Computed values

the calcium lead copper fluoride CaPbCu2F8 (space group I-4) was studied in HSE06, where its computed least direct gap equals 4.21 eV and its computed band gap with spin-orbit coupling equals 4.10 eV.
Within r2SCAN, the potassium titanium selenide KTi5Se8 (space group C2/m) is found to have a states at the Fermi level of 0.42 per eV per atom.